When an O atom (bonded to H and C) of gaseous formic acid (HCOOH) (single molecule in vacuum) is calculated with r2SCAN on r2SCAN+rVV10 geometries, the Bader charge on O in the ground state is -1.18 e and the Q_Bader of O (final state, incl. core-hole charge) is -0.68 e. We ran r2SCAN on r2SCAN+rVV10 geometries on a surface O atom (bonded to H and Ga, and to Mo of the adsorbate; 0.4 Å below the adsorbate-free surface's top heavy atom) beside the adsorbed product of the step O-H* + MoO2Cl2 → O-MoO2Cl* + HCl on a-InGaZnO₄ functionalized with OH at 6.9 groups/nm² (coverage = 0.86/nm2) (remark: one small patch, and a learned potential made the glass; the surface is metastable, as it has a lower form; the product may have lower forms) and found that its Bader charge on O in the ground state is -1.29 e and its Q_Bader of O (final state, incl. core-hole charge) is -0.98 e. When a surface O atom (bonded to H and 2 Hf; 0.2 Å above the adsorbate-free surface's top heavy atom) beside reacted H2O (split into OH (on Hf) and H (on O)) on clean monoclinic HfO₂(001) slab (coverage = 0.95/nm2) is calculated with r2SCAN on r2SCAN+rVV10 geometries (remark: the surface is metastable, as it has a lower form; other products may be lower), the Bader charge on O in the ground state is -1.33 e and the Q_Bader of O (final state, incl. core-hole charge) is -0.85 e. We ran DFT-r2SCAN on platinum replacing zirconium in m-ZrO₂ (charge state -2) and found that its q_Bader(O) at 2.0 Å from the defect centre (mean of 2 atoms, lower-valued of 2 distinct sets there) is -1.21 e, its O QTAIM charge (single atom, 2.0 Å from the defect centre, higher-valued of 2 site types there) is -1.16 e, its Bader atomic charge at a single O site (distance to defect centre: 2.1 Å) is -1.23 e, its Bader atomic charge at a single Zr site (distance to defect centre: 2.9 Å) is 2.62 e, its Bader atomic charge at a single O site (distance to defect centre: 3.0 Å) is -1.23 e and its O Bader charge averaged over 3 atoms located 3.1 Å from the center of the defect is -1.30 e. When a surface O atom (bonded to H and 3 Y; 0.1 Å below the surface's top heavy atom; one of 3 alike) of hydroxylated bixbyite Y2O3(111), with 3.1 bridging OH per nm² is calculated with r2SCAN on r2SCAN+rVV10 geometries, the Bader charge on O in the ground state is -1.41 e and the Q_Bader of O (final state, incl. core-hole charge) is -1.01 e. When a surface O atom (bonded to H and Si, and to Zr of the adsorbate; level with the adsorbate-free surface's top heavy atom) beside the adsorbed product of the step O-Zr(NEtMe)3* + H2O → O-Zr(NEtMe)2(OH)* + HNEtMe (earlier: Zr(NEtMe)4 binds at O-H and loses NEtMe as HNEtMe) on (101) surface of α-cristobalite SiO₂ with a single-silanol density of 4.9 nm⁻² (coverage = 0.61/nm2) is calculated with r2SCAN on r2SCAN+rVV10 geometries (remark: the product may have lower forms), the Bader charge on O in the ground state is -1.48 e and the Q_Bader of O (final state, incl. core-hole charge) is -0.90 e. We ran DFT-r2SCAN on an extra O atom in amorphous WSi2 (in one cell, at the most stable site, with nearby atoms Si 1.70, Si 1.75, Si 1.91 Å away) (remark: a learned potential made the glass) and found that its q_Bader(O) is -1.74 e, its O partial volume (approx.) is 7.7 Å3 and its max. displacement u_max of the host atoms (reached by Si) is 0.53 angstrom. We ran r2SCAN on r2SCAN+rVV10 geometries on an O atom (in O2; bonded to O, and to Ge of the surface; one of 2 alike) of reacted O3 (split into O (on Ge) and O2 (on Ge)) on bare Ge(100), with buckled dimers (p(2×2)) (coverage 0.78 per nm²) (remark: other products may be lower; less sure, as electrons probably drifted into a level that the hole pulls down) and found that its Q_Bader of O (final state, incl. core-hole charge) is -0.41 e and its adsorbate Bader electron gain in the core-hole state (overstates charge transfer) is 0.59. We ran DFT-r2SCAN on an O atom (bonded to 3 Hf at 2.05 to 2.09 Å; 4.1 Å into the amorphous HfO2 from the electrode's outer plane) in a stack of TiN(001)/amorphous HfO₂/TiN(001) with an excess of 5.2 O atoms nm⁻² (remark: one small model of the interface; the stack has a lower, rebuilt form) and found that its Bader charge on O in the ground state is -1.32 e and its number of electrons gained by the core-ionized atom in bands within ~1 eV of EF is 0.00. When an O atom (in HO2; bonded to O, and to Si of the surface; accepting an H bond from O) of reacted O3 (split into OH (with H from the slab, on Si) and HO2 (with H from the slab, on Si)) on (0001)-oriented 4H-SiC with all top-layer Si atoms capped 1:1 by H (coverage = 1.02/nm2) is calculated with r2SCAN on r2SCAN+rVV10 geometries (remark: other products may be lower; less sure, as electrons probably drifted into a level that the hole pulls down), the Q_Bader of O (final state, incl. core-hole charge) is -0.47 e and the adsorbate Bader electron gain in the core-hole state (overstates charge transfer) is 0.34. When a surface O atom (bonded to Ga, and to Hf of the adsorbate; level with the adsorbate-free surface's top heavy atom) beside the adsorbed product of the step O-H* + Hf(NMe2)4 → O-Hf(NMe2)3* + HNMe2 on GaAs (110) face with all top gallium sites singly occupied by OH and all top arsenic sites singly occupied by hydrogen (coverage = 0.74/nm2) is calculated with r2SCAN on r2SCAN+rVV10 geometries (remark: the surface is metastable, as it has a lower form; the product may have lower forms), the Bader charge on O in the ground state is -1.25 e and the Q_Bader of O (final state, incl. core-hole charge) is -0.76 e. When a surface O atom (bonded to H and Al, and to S of the adsorbate; 0.5 Å below the adsorbate-free surface's top heavy atom) beside adsorbed atomic S on amorphous Al2O3 with 7.2 OH per nm² (coverage 0.90 per nm²) is calculated with r2SCAN on r2SCAN+rVV10 geometries (remark: one small patch, and a learned potential made the glass; the surface is metastable, as it has a lower form; at best metastable, as a reacted form is lower), the Bader charge on O in the ground state is -1.21 e and the Q_Bader of O (final state, incl. core-hole charge) is -0.79 e. When an oxygen interstitial defect in cubic NiAl (Pm-3m) (another low-energy site, O with 2 Al and 4 Ni neighbors, 1.43 Å from the nearest ideal Al lattice position) is calculated with DFT-r2SCAN, the O Bader charge is -1.55 e and the QTAIM atomic basin volume of O is 9.9 Å3. We ran DFT-r2SCAN on a defect pair of a vacant lanthanum site and nitrogen replacing oxygen in hexagonal La₂O₃ (net charge +2, at the O lattice position having 4 La atoms 2.37 to 2.45 Å away) and found that its Bader atomic charge at a single O site (distance to defect centre: 1.6 Å) is -0.76 e, its Bader atomic charge at a single O site (distance to defect centre: 2.0 Å) is -0.70 e, its Bader atomic charge at a single O site (distance to defect centre: 3.0 Å) is -1.40 e, its Bader atomic charge at a single O site (distance to defect centre: 3.1 Å) is -1.32 e, its Bader atomic charge at a single La site (distance to defect centre: 3.2 Å) is 2.09 e and its Bader atomic charge at a single O site (distance to defect centre: 3.3 Å) is -1.41 e. We ran r2SCAN on r2SCAN+rVV10 geometries on an O atom (bonded to C and Hf) of intact adsorbed Hf(OMe)4 on Ru(0001) (clean surface) (coverage = 0.99/nm2) (remark: the hole is probably overscreened in this small cell) and found that its Q_Bader of O (final state, incl. core-hole charge) is -0.72 e and its adsorbate Bader electron gain in the core-hole state (overstates charge transfer) is 0.64. When a surface O atom (bonded to H and 3 Mg, and to Al of the adsorbate; donating 2 H bonds to O; 0.3 Å above the adsorbate-free surface's top heavy atom) beside intact adsorbed AlMe2Cl on hydroxylated MgO(111) (13.1 bridging OH/nm²) (coverage = 1.09/nm2) is calculated with r2SCAN on r2SCAN+rVV10 geometries, the Bader charge on O in the ground state is -1.55 e and the Q_Bader of O (final state, incl. core-hole charge) is -0.97 e.